Computed values

PBE+D3(BJ) run on S4 W1 Zr1 (space group P-6m2, No. 187), under biaxial strain of +3% in the (0001) plane, other dimensions fixed finished: strain-induced change in total energy = 25.26 meV per atom, average in-plane stress (tensile positive) = 6.562 GPa
RPBE run on Br1 F5 K2 Os1 (space group I4mm, No. 107) finished: total magnetic moment per atom = 0.22 Bohr magnetons per atom
MACE-MPA-0 (machine-learned potential) run on Li2FeP2S6 (space group P312), +1.5% biaxial strain in the (0001) plane finished: V/N = 19.6 A^3/atom
GFN1-xTB (tight binding) run on C1 Ge5 Si2 (space group P3m1, No. 156), -0.5% isotropic strain within the (0001) plane finished: N(E) within ~0.2 eV of EF = 0.156 states/eV per atom, strain-induced change in total energy = 0.519 meV per atom, average in-plane stress (tensile positive) = -0.857 GPa
PBE+U run on CuFe2F6 (space group P42/mnm) finished: total magnetic moment per atom = 0.00 Bohr magnetons per atom
optB86b-vdW run on CsCl-type CsBr (space group Pm-3m) finished: V/N = 38.9 A^3/atom
DFT (PBEsol) run on Au1 Th1 (space group Cmcm, No. 63) finished: lowest optical-branch frequency at the BZ center (negative for an imaginary mode) = 58.41 1/cm
DFT (PBE) run on β-cristobalite silicon(IV) oxide (space group I-42d, No. 122), +0.5% isotropic strain within the (001) plane finished: static k value = 3.9; vs experiment: unstrained SiO2 (amorphous, silica glass): static permittivity = 3.8 (298 K)